Crystal	Theory	Remark	Result
amorphous Si12B64C8H16 (at.%, mass density 2.343 g cm⁻³)	r2SCAN+rVV10	a learned potential made the glass	Young's modulus 248.502 GPa; average atomic coordination 5.363; bond length averaged over all bonds 1.824 Å; formation energy per atom (E_form) 0.217 eV atom⁻¹; hydrostatic stress (compression positive) 3.702 GPa
amorphous Si26C52N22 (at.%, mass density 2.565 g cm⁻³)	r2SCAN+rVV10	a learned potential made the glass	Young's modulus 233.633 GPa; average atomic coordination 3.330; bond length averaged over all bonds 1.669 Å; formation energy per atom (E_form) -0.023 eV atom⁻¹; hydrostatic stress (compression positive) -3.636 GPa
amorphous Si7B72C21 (at.%, mass density 2.439 g cm⁻³)	r2SCAN+rVV10	a learned potential made the glass	Young's modulus 306.486 GPa; bond length averaged over all bonds 1.760 Å; formation energy per atom (E_form) 0.248 eV atom⁻¹; hydrostatic stress (compression positive) -2.849 GPa
amorphous Si65N29O6 (mass density 2.577 g cm⁻³)	r2SCAN+rVV10	a learned potential made the glass	Young's modulus 151.238 GPa; average atomic coordination 3.553; bond length averaged over all bonds 2.014 Å; formation energy per atom (E_form) -0.623 eV atom⁻¹; hydrostatic stress (compression positive) -0.175 GPa
amorphous C57Si28O10H5 at 2.458 g/cm³	r2SCAN+rVV10	a learned potential made the glass	Young's modulus 184.749 GPa; average atomic coordination 3.366; bond length averaged over all bonds 1.734 Å; formation energy per atom (E_form) -0.036 eV atom⁻¹; hydrostatic stress (compression positive) -0.391 GPa
amorphous C59H20Si11O10 at 2.711 g/cm³	r2SCAN+rVV10	a learned potential made the glass	Young's modulus 281.484 GPa; average atomic coordination 3.430; bond length averaged over all bonds 1.590 Å; formation energy per atom (E_form) -0.102 eV atom⁻¹; hydrostatic stress (compression positive) 12.295 GPa
amorphous Si60C40 (mass density 2.417 g cm⁻³)	r2SCAN+rVV10	a learned potential made the glass	Young's modulus 171.392 GPa; bond length averaged over all bonds 2.016 Å; formation energy per atom (E_form) 0.293 eV atom⁻¹; hydrostatic stress (compression positive) -7.686 GPa
amorphous Si74H20N6 at 2.265 g/cm³	r2SCAN+rVV10	a learned potential made the glass	Young's modulus 96.693 GPa; bond length averaged over all bonds 2.274 Å; formation energy per atom (E_form) 0.135 eV atom⁻¹; hydrostatic stress (compression positive) 2.591 GPa
amorphous Si45N27H28 (at.%, mass density 1.981 g cm⁻³)	r2SCAN+rVV10	a learned potential made the glass	Young's modulus 80.371 GPa; average atomic coordination 3.578; bond length averaged over all bonds 1.963 Å; formation energy per atom (E_form) -0.409 eV atom⁻¹; hydrostatic stress (compression positive) -1.764 GPa
amorphous C65H21Si14 at 1.864 g/cm³	r2SCAN+rVV10	a learned potential made the glass	Young's modulus 115.917 GPa; average atomic coordination 3.286; bond length averaged over all bonds 1.630 Å; formation energy per atom (E_form) 0.342 eV atom⁻¹; hydrostatic stress (compression positive) -0.749 GPa
amorphous B67N9H24 (at.%, mass density 1.426 g cm⁻³)	r2SCAN+rVV10	a learned potential made the glass	Young's modulus 81.194 GPa; average atomic coordination 5.275; bond length averaged over all bonds 1.745 Å; formation energy per atom (E_form) -0.090 eV atom⁻¹; hydrostatic stress (compression positive) -1.278 GPa
amorphous Si31C28N15H26 (at.%, mass density 2.413 g cm⁻³)	r2SCAN+rVV10	a learned potential made the glass	Young's modulus 174.204 GPa; bond length averaged over all bonds 1.828 Å; formation energy per atom (E_form) -0.201 eV atom⁻¹; hydrostatic stress (compression positive) -1.118 GPa
amorphous Si24C37N28H11 (at.%, mass density 2.268 g cm⁻³)	r2SCAN+rVV10	a learned potential made the glass	Young's modulus 162.090 GPa; average atomic coordination 3.257; bond length averaged over all bonds 1.672 Å; formation energy per atom (E_form) -0.223 eV atom⁻¹; hydrostatic stress (compression positive) -3.469 GPa
amorphous C50H50 (mass density 1.337 g cm⁻³)	r2SCAN+rVV10	a learned potential made the glass	Young's modulus 35.268 GPa; average atomic coordination 3.342; bond length averaged over all bonds 1.462 Å; formation energy per atom (E_form) 0.039 eV atom⁻¹; hydrostatic stress (compression positive) 1.359 GPa
amorphous Si22C67H11 (at.%, mass density 2.117 g cm⁻³)	r2SCAN+rVV10	a learned potential made the glass	Young's modulus 152.003 GPa; average atomic coordination 3.336; bond length averaged over all bonds 1.706 Å; formation energy per atom (E_form) 0.427 eV atom⁻¹; hydrostatic stress (compression positive) -1.363 GPa
amorphous Si73C11O5H11 (mass density 2.249 g cm⁻³)	r2SCAN+rVV10	a learned potential made the glass	Young's modulus 109.084 GPa; bond length averaged over all bonds 2.223 Å; formation energy per atom (E_form) 0.033 eV atom⁻¹; hydrostatic stress (compression positive) -1.594 GPa
amorphous Si49N22H29 (at.%, mass density 2.211 g cm⁻³)	r2SCAN+rVV10	a learned potential made the glass	Young's modulus 94.559 GPa; bond length averaged over all bonds 2.020 Å; formation energy per atom (E_form) -0.299 eV atom⁻¹; hydrostatic stress (compression positive) 1.444 GPa
amorphous Si54N46 at 2.385 g/cm³	r2SCAN+rVV10	a learned potential made the glass	Young's modulus 157.047 GPa; bond length averaged over all bonds 1.888 Å; formation energy per atom (E_form) -0.713 eV atom⁻¹; hydrostatic stress (compression positive) -5.470 GPa
amorphous Si76N7O7H10 (mass density 2.179 g cm⁻³)	r2SCAN+rVV10	a learned potential made the glass	Young's modulus 91.512 GPa; average atomic coordination 3.740; bond length averaged over all bonds 2.228 Å; formation energy per atom (E_form) -0.169 eV atom⁻¹; hydrostatic stress (compression positive) -0.410 GPa
amorphous Si51C21N15H13 at 2.253 g/cm³	r2SCAN+rVV10	a learned potential made the glass	Young's modulus 140.037 GPa; bond length averaged over all bonds 1.950 Å; formation energy per atom (E_form) -0.106 eV atom⁻¹; hydrostatic stress (compression positive) -3.580 GPa
amorphous C50Si50 (mass density 2.617 g cm⁻³)	r2SCAN+rVV10	a learned potential made the glass	Young's modulus 248.842 GPa; bond length averaged over all bonds 1.946 Å; formation energy per atom (E_form) 0.203 eV atom⁻¹; hydrostatic stress (compression positive) -14.592 GPa
amorphous Si90O10 (at.%, mass density 2.385 g cm⁻³)	r2SCAN+rVV10	a learned potential made the glass	Young's modulus 114.763 GPa; bond length averaged over all bonds 2.274 Å; formation energy per atom (E_form) -0.153 eV atom⁻¹; hydrostatic stress (compression positive) 1.462 GPa